Computed values

At the r2SCAN+rVV10 level, a-Hf0.45Al0.26Zr0.22Ti0.07O1.87 (remark: a learned potential made the glass) shows a high-frequency dielectric constant of 4.22 and a static permittivity ε_s of 19.4.

According to r2SCAN+rVV10, a-Zr0.48Ta0.25Si0.16Y0.11O2.07 (remark: a learned potential made the glass) has a high-frequency dielectric constant of 4.14 and a static permittivity ε_s of 19.2.

According to r2SCAN+rVV10, a-Zn0.64Ga0.36O1.18 (remark: a learned potential made the glass) has a high-frequency dielectric constant of 3.92 and a static permittivity ε_s of 13.5.

At the r2SCAN+rVV10 level, a-Si0.88K0.12O1.82 (remark: a learned potential made the glass; the cells have voids) shows a high-frequency dielectric constant of 2.13 and a static permittivity ε_s of 4.72.

According to r2SCAN+rVV10, a-Si0.51Li0.33B0.16O1.425 (remark: a learned potential made the glass) has a high-frequency dielectric constant of 2.27 and a static permittivity ε_s of 5.18.

At the r2SCAN+rVV10 level, a-Si0.7Y0.16B0.14O1.85 (remark: a learned potential made the glass) shows a high-frequency dielectric constant of 2.39 and a static permittivity ε_s of 5.50.

At the r2SCAN+rVV10 level, amorphous Hf95Zr5 oxide (remark: a learned potential made the glass) shows a high-frequency dielectric constant of 4.43 and a static permittivity ε_s of 20.2.

At the r2SCAN+rVV10 level, amorphous B67Si33 oxide (remark: a learned potential made the glass) shows a high-frequency dielectric constant of 2.07 and a static permittivity ε_s of 3.36.